First-principles data

We ran HSE06 hybrid DFT on a substitutional As impurity at the Se site in SnCdCu2S2Se2 (Fmm2, No. 42) (sublattice concentration 1/8) and found that its substitution energy E_sub is 1.52 eV.